DFT results

compound & symmetry & theory & computed E$_{gap}$ [eV] \\
\hline
NaO$_2$Cl & C2/c & DD-r2SCANH & 6.8 \\
beta-Ge$_3$N$_4$ & P6$_3$/m & AM05 & 2.2 \\